Computed values

Crystal	Method	Remark	Migration energy barrier [eV]
diffusion of the pair of substitutional Si and a vacancy on Al sites in bulk CsCl-type IrAl	PBEsol	not checked against measurements	2.56